{"compound": "C4H8N2O3", "space_group": "P21", "system": "at 3 GPa", "method": "HSE06+D3", "mean electron effective mass [m_e]": 2.66}